Computed values

formula  space group  theory  plasma frequency [eV]  rms Fermi velocity [×10⁵ m/s]  resistivity times mean free path [×10⁻¹⁶ Ω m²]  lowest plasma frequency [eV]  highest plasma frequency [eV]  resistivity times mean free path along best axis [×10⁻¹⁶ Ω m²]
rhombohedral AuPt8Sr3  R3m, #160  r2SCAN  4.06  4.26  14.8  3.95  4.11  14.4